According to r2SCAN+rVV10, rhombohedral CdInSbTe [R3m] has a dω/dP of the highest-frequency phonon of 5.7 cm-1/GPa, a Grüneisen parameter γi of the highest-wavenumber mode of 1.38, a lowest Grüneisen parameter among modes from 50 cm-1 upward of 0.8 and a B of 44 GPa.

At the DFT (r2SCAN) level, Zn2MnAl3S8 [R-3m] (at 300 K) shows a frequency below which phonons contribute 50% of κL of 59 cm^-1 and a frequency below which phonons contribute 90% of κL of 169 cm^-1.

At the r2SCAN+U level, rhombohedral iron gallium fluoride FeGaF₆ [R-3] (600 K) shows a median mean free path (MFP) of heat-conducting phonons of 7.7 nm, a median vg of heat-carrying phonons of 3.2 km s⁻¹ and a thermal-conductivity-weighted median phonon lifetime of 2.3 ps.

According to r2SCAN+rVV10, trigonal Ge₃TeSe₂ [P3m1] (300 K) has a lattice thermal conductivity κL of an individual 100 nm crystallite along the a axis of 2.2 W/m-K, a single-grain lattice thermal conductivity κl (b axis, 100 nm grain) of 2.2 W/m-K and a single-grain lattice thermal conductivity κl (c axis, 100 nm grain) of 1.0 W/m-K.

At the DFT (r2SCAN) level, AgGaS2 [Pna21] shows a distance between the nearest gallium and sulfur atoms of 2.27 Å and a distance between the nearest silver and sulfur atoms of 2.53 Å.

According to HSE06 + spin-orbit coupling, electron carriers in chalcopyrite CuAlSe₂ has a peak thermoelectric power factor per relaxation time at 300 K of 1.6 ×10¹⁰ W/(m K² s), a peak thermoelectric power factor per relaxation time at 600 K of 5.2 ×10¹⁰ W/(m K² s) and a peak thermoelectric power factor per relaxation time at 900 K of 15 ×10¹⁰ W/(m K² s).

At the DFT (r2SCAN) level, orthorhombic CuInSeS [I2₁2₁2₁] (300 K) shows a phonon frequency below which 50% of the heat is carried for a grain size of 100 nm of 41 cm^-1 and a phonon frequency below which 90% of the heat is carried for a grain size of 100 nm of 83 cm^-1.

According to DFT (r2SCAN), monoclinic Ag₂In₂GeO₆ [C2/m] (600 K) has a phonon thermal conductivity (κph) of 4.5 W/m-K, a κ_lat without phonon-isotope scattering of 4.5 W/m-K, a phonon thermal conductivity κph in grains of size 100 nm of 3.2 W/m-K, a lattice heat diffusivity of 1.7 mm²/s, a CV/V of 2.67 MJ/(m³ K) and a specific-heat-weighted anharmonic phonon linewidth in percent of frequency of 6.4.

At the DFT (r2SCAN) level, rhombohedral aluminum nitride AlN [R3m] (300 K) shows a lattice thermal conductivity κL of an individual 100 nm crystallite along the a axis of 92 W/m-K, a single-grain lattice thermal conductivity κl (b axis, 100 nm grain) of 92 W/m-K and a single-grain lattice thermal conductivity κl (c axis, 100 nm grain) of 62 W/m-K.

According to r2SCAN and r2SCAN+rVV10, monoclinic TeS₂ [C2] (remark: signs depend on the cell's orientation) has a r22^ion of -11.3 pm/V, a r61^ion of 0.18 pm/V, a r12^ion of -1.86 pm/V, a r43^ion of -2.35 pm/V, a r32^ion of -2.85 pm/V and a r63^ion of 2.09 pm/V.

At the r2SCAN + spin-orbit coupling level, holes in monoclinic Pb₂TeO₅ [C2/c] shows a peak thermoelectric power factor per relaxation time at 300 K of 17 ×10¹⁰ W/(m K² s), a peak thermoelectric power factor per relaxation time at 600 K of 35 ×10¹⁰ W/(m K² s) and a peak thermoelectric power factor per relaxation time at 900 K of 42 ×10¹⁰ W/(m K² s).

According to r2SCAN+rVV10, Sr2MgBiSb [Cmc21] (at 300 K) has a lattice thermal conductivity κL of an individual 100 nm crystallite along the a axis of 1.5 W/m-K, a single-grain lattice thermal conductivity κl (b axis, 100 nm grain) of 0.80 W/m-K and a single-grain lattice thermal conductivity κl (c axis, 100 nm grain) of 1.1 W/m-K.

According to r2SCAN + spin-orbit coupling, electron carriers in tetragonal barium hafnium titanium oxide Ba₂HfTiO₆ [P4mm] has a Seebeck coefficient α for a doping density of 1e+18/cm³ at 600 K of -607 μV/K, a Seebeck coefficient α for a doping density of 1e+19/cm³ at 600 K of -410 μV/K, a Seebeck coefficient α for a doping density of 1e+20/cm³ at 600 K of -221 μV/K and a Seebeck coefficient α for a doping density of 1e+21/cm³ at 600 K of -84 μV/K.

At the DFT (r2SCAN) level, orthorhombic thallium aluminum fluoride Tl₂AlF₅ [Cmcm] shows a low-frequency dielectric constant of 19.6.

According to HSE06 + spin-orbit coupling, electron carriers in zircon-type ScAsO₄ has a maximum power factor per unit relaxation time (PF/τ) for Seebeck magnitudes ≥ 100 μV/K at 300 K of 3.0 ×10¹⁰ W/(m K² s) and a maximum power factor per unit relaxation time (PF/τ) for Seebeck magnitudes ≥ 100 μV/K at 600 K of 12 ×10¹⁰ W/(m K² s).

At the PBEsol + spin-orbit coupling level, hexagonal Sr-Hg-Sn compound SrHgSn [P6₃mc] shows a ħω_ph at 50% of cumulative ρ(77 K) of 7.3 meV.

According to r2SCAN+U, monoclinic sodium iron platinum oxide Na₄FePtO₆ [C2] (300 K) has a cubic-to-harmonic force ratio in percent at classical thermal displacements of 18, a Γ_4ph as a percentage of Γ_total for heat-carrying phonons of 7 and a percent of lattice heat conduction due to interband phonon tunneling of 6.

According to DFT (r2SCAN), tetragonal scandium nickel arsenide ScNi₄As₂ [P4₂/mnm] has a Sc phonon band center of 179 cm^-1, a Ni phonon band center of 185 cm^-1 and an As phonon band center of 197 cm^-1.

At the DFT (r2SCAN) level, rhombohedral CdGaAsS [R3m] shows a highest longitudinal-optic (LO) polar mode frequency of 355 cm^-1.

At the DFT (r2SCAN) level, La3AuSnS7 [P63] shows a frequency of the most intense Raman mode of 340 cm^-1, an integrated intensity of the strongest Raman line as a percentage of the total of 39, a differential Raman cross section per unit volume of the strongest line of 2100 ×10⁻⁹ per cm per sr, a Raman scattering efficiency integrated over the whole spectrum of 5400 ×10⁻⁹ per cm per sr and a directionally averaged high-frequency permittivity of 7.06.

According to DFT (r2SCAN), RuTe2 [Pa-3] has a constant-volume temperature coefficient of the bandgap at 300 K of -0.35 meV/K, a constant-volume zero-point band-gap renormalisation of -57 meV and an explicit electron-phonon contribution to the Eg shift at 300 K (zero-point plus thermal) of -127 meV.

According to DFT (r2SCAN), monoclinic calcium aluminum nitride Ca₃AlN₃ [P2₁/c] (300 K) has a phonon frequency below which 50% of the heat is carried for a grain size of 100 nm of 87 cm^-1 and a phonon frequency below which 90% of the heat is carried for a grain size of 100 nm of 271 cm^-1.

According to DFT (r2SCAN), GeNb2O6 [R3] has a 15 component of the elastic stiffness tensor in Voigt notation of 1.5 GPa.

At the PBEsol + spin-orbit coupling level, YAu [Cmcm] shows an electrical resistivity at 300 K of 32.0 μΩ-cm.

At the DFT (r2SCAN) level, monoclinic potassium praseodymium palladium oxide KPrPdO₃ [C2/m] shows a distance between the nearest palladium and oxygen atoms of 2.00 Å, a distance between the nearest praseodymium and oxygen atoms of 2.38 Å and a distance between the nearest potassium and oxygen atoms of 2.68 Å.

According to DFT (r2SCAN), tetragonal Cs₂K₂TeO₅ [P4₂/mnm] has a Cs phonon band center of 63 cm^-1, a K phonon band center of 148 cm^-1, a Te phonon band center of 233 cm^-1 and an O phonon band center of 374 cm^-1.

According to r2SCAN + spin-orbit coupling, orthorhombic Sr-Ir-In compound SrIrIn₄ [Pmma] (remark: The undoped crystal's own electrons and holes change the coefficient by 10 μV/K or more up to 10²¹ per cm³ at 300 K, up to 10²¹ at 600 K and up to 10²¹ at 900 K, and the second set's often at heavier doping and lower temperature too. Those values hang on the overlap, and on giving electrons and holes the same relaxation time. HSE06 gives these bands no gap) has an intrinsic Scc(300 K) of 2 μV/K, an intrinsic Scc(600 K) of 0 μV/K and an intrinsic Scc(900 K) of 0 μV/K.

According to r2SCAN + spin-orbit coupling, electron carriers in orthorhombic calcium chromium nitride Ca₃CrN₄ [Pnma] has a Seebeck coefficient α for a doping density of 1e+18/cm³ at 900 K of -720 μV/K, a Seebeck coefficient α for a doping density of 1e+19/cm³ at 900 K of -522 μV/K, a Seebeck coefficient α for a doping density of 1e+20/cm³ at 900 K of -325 μV/K and a Seebeck coefficient α for a doping density of 1e+21/cm³ at 900 K of -141 μV/K.

According to r2SCAN + spin-orbit coupling, holes in rhombohedral CsBrF₆ [R-3] (remark: The holes are so heavy that they may hop rather than move in bands, which the calculation assumes) has a Seebeck coefficient α for a doping density of 1e+18/cm³ at 600 K of 834 μV/K, a Seebeck coefficient α for a doping density of 1e+19/cm³ at 600 K of 635 μV/K, a Seebeck coefficient α for a doping density of 1e+20/cm³ at 600 K of 436 μV/K and a Seebeck coefficient α for a doping density of 1e+21/cm³ at 600 K of 235 μV/K.

At the DFT (r2SCAN) level, cubic ruthenium hafnium silicide Ru₂HfSi [Fm-3m] (300 K) shows a phonon frequency below which 50% of the heat is carried for a grain size of 100 nm of 125 cm^-1 and a phonon frequency below which 90% of the heat is carried for a grain size of 100 nm of 222 cm^-1.

At the DFT (r2SCAN) level, tetragonal Ba₂ZnGe₂OS₆ [P-42₁m] shows a low-frequency dielectric constant of 8.4.

At the r2SCAN+U level, rhombohedral lithium molybdenum oxide LiMoO₂ [R-3m] (300 K) shows a cubic-to-harmonic force ratio in percent at classical thermal displacements of 17, a Γ_4ph as a percentage of Γ_total for heat-carrying phonons of 9 and a percent of lattice heat conduction due to interband phonon tunneling of 4.